First-principles data

Task: estimate the r²SCAN+rVV10 result for dicobalt hexacarbonyl tert-butylacetylene adsorbed on a full inhibitor layer of (dimethylamino)trimethylsilane (bound by SiMe3(NMe2) + H* → SiC3H9* + C2H7N; 0.7 per nm²) on amorphous SiO₂ with a methylated surface, used as a model of SiOCH, having 2.8 Si-CH₃ and 1.4 OH per square nanometer (cell footprint 1.45 nm²) (remark: one patch of a glass that a learned potential made; the slab may have a lower form).
Answer: d(O_ads–Si_surf), shortest 3.18 Å, elevation of the precursor's Co above the highest non-hydrogen atom of the undisturbed layer -0.2 Å and net Bader charge of the adsorbed molecule -0.03 e

Q: What does transition-state theory on rev-vdW-DF2//r²SCAN+rVV10 give for the reaction C4H4N* + H2 → pyrrole + H* at a full inhibitor layer of pyrrole (bound by pyrrole → C4H4N* + ½ H2; 4.7 per nm²) on bare W(110) (1.48 nm² cell, gas at 10 Pa) (remark: r2SCAN+rVV10 missed its lab check on layers' densities and losses)?
A: The Arrhenius activation energy for desorption of the gaseous product at 250 °C is 1.20 eV and the log10 k_des (k_des in s⁻¹) for the gaseous product at 250 °C is 7.4.

Q: What does transition-state theory on HSE06-D3(BJ)//r²SCAN+rVV10 give for the reaction Mo(NMe2)4 → Mo(NMe2)3* + NMe2* (Mo(NMe2)4 = tetrakis(dimethylamido)molybdenum) on OH-terminated amorphous HfO₂ (6.7 OH nm⁻²) (in-plane cell area 1.19 nm², pressure of the gas 10 Pa) (remark: r2SCAN+rVV10 missed its lab check on sticking probabilities; a lower path may exist; a spin crossing wasn't calculated; a structure isn't fully relaxed; crowded by its periodic images; one patch of a glass that a learned potential made; other bonds change too; the path was followed in a higher electronic state; with estimated vibrations)?
A: The log k (base 10, k in s⁻¹) for the surface reaction from the adsorbed state at 250 °C is -1.0.

Q: What does optB88-vdW//r²SCAN+rVV10 give for the reaction RuO4 → RuO3* + O* at a full inhibitor layer of methanethiol (bound by MeSH → CH3S* + ½ H2; 6.2 per nm²) on TiN(100) (clean surface) (cell footprint 1.78 nm²) (remark: not checked against measurements; includes a rearrangement of the surface)?
A: The ΔEr for forming the adsorbed products from the non-interacting reactants is -4.58 eV.

Task: estimate the r²SCAN+rVV10 result for the reaction Ru(tmm)(CO)3 → Ru(tmm)(CO)2* + CO* (Ru(tmm)(CO)3 = tricarbonyl(trimethylenemethane)ruthenium) at a full inhibitor layer of diethyl disulfide (bound by Et2S2 → 2 C2H5S*; 2.5 per nm²) on clean (0001) surface of ruthenium (cell footprint 1.57 nm²) (remark: not checked against measurements; from a constrained structure, not a true saddle; the inhibitors move aside, over an unknown barrier; the top may be a constrained point on the way into the layer).
Answer: apparent activation energy relative to the separated reactants 0.42 eV and change in transition-state energy on inhibition, inhibited minus uninhibited, most favourable site on each surface 4.36 eV